Computed values

With r²SCAN, we obtain for Ca5Au4Ga [No. 123] a shear modulus of 24.8 GPa, a Young's modulus of 64.3 GPa, a Poisson ratio of 0.30, a density of 7.43 g/cm³, a hydrostatic bulk modulus of 52.6 GPa and a universal anisotropy index of 0.12.
Calculations on Sr2CaAg [No. 62] with r²SCAN yield a shear modulus of 8.7 GPa, a Young's modulus of 22.7 GPa, a Poisson ratio of 0.30, a density of 3.33 g/cm³, a hydrostatic bulk modulus of 19.1 GPa and a universal anisotropy index of 0.65.
Calculations on VAsO4 [No. 14] with r²SCAN yield a shear modulus of 38.3 GPa, a Young's modulus of 101 GPa, a Poisson ratio of 0.32, a density of 4.53 g/cm³, a hydrostatic bulk modulus of 83.2 GPa and a universal anisotropy index of 3.3.
Calculations on W5Mo4Cr [No. 123] with r²SCAN yield a shear modulus of 141 GPa, a Young's modulus of 364 GPa, a Poisson ratio of 0.30, a density of 14.7 g/cm³, a hydrostatic bulk modulus of 297 GPa and a universal anisotropy index of 0.14.
With r²SCAN, we obtain for LaYO3 [No. 5] a shear modulus of 50.6 GPa, a Young's modulus of 134 GPa, a Poisson ratio of 0.33, a density of 5.51 g/cm³, a hydrostatic bulk modulus of 130 GPa and a universal anisotropy index of 0.10.
Calculations on YCu4Zn8 [No. 139] with r²SCAN yield a shear modulus of 40.7 GPa, a Young's modulus of 109 GPa, a Poisson ratio of 0.34, a density of 7.78 g/cm³, a hydrostatic bulk modulus of 111 GPa and a universal anisotropy index of 0.74.
Calculations on ScMg3Cu8 [No. 160] with r²SCAN yield a shear modulus of 40.7 GPa, a Young's modulus of 108 GPa, a Poisson ratio of 0.33, a density of 6.11 g/cm³, a hydrostatic bulk modulus of 108 GPa and a universal anisotropy index of 0.56.
With r²SCAN, we obtain for Y2Ni12As7 [P-6] a shear modulus of 53.5 GPa, a Young's modulus of 144 GPa, a Poisson ratio of 0.35, a density of 8.20 g/cm³, a hydrostatic bulk modulus of 159 GPa and a universal anisotropy index of 0.07.
Calculations on CaZn11Ge [C2/m] with r²SCAN yield a shear modulus of 41.9 GPa, a Young's modulus of 106 GPa, a Poisson ratio of 0.27, a density of 6.73 g/cm³, a hydrostatic bulk modulus of 74.5 GPa and a universal anisotropy index of 0.24.
With r²SCAN, we obtain for NaSrRhH6 [No. 216] a shear modulus of 25.3 GPa, a Young's modulus of 62.6 GPa, a Poisson ratio of 0.24, a density of 3.55 g/cm³, a hydrostatic bulk modulus of 39.8 GPa and a universal anisotropy index of 0.01.
With r²SCAN, we obtain for Hf5Co4Rh [No. 123] a shear modulus of 77.2 GPa, a Young's modulus of 199 GPa, a Poisson ratio of 0.29, a density of 12.6 g/cm³, a hydrostatic bulk modulus of 159 GPa and a universal anisotropy index of 0.02.
Calculations on HfNb8 [No. 12] with r²SCAN yield a shear modulus of 24.2 GPa, a Young's modulus of 69.3 GPa, a Poisson ratio of 0.43, a density of 9.22 g/cm³, a hydrostatic bulk modulus of 163 GPa and a universal anisotropy index of 4.0.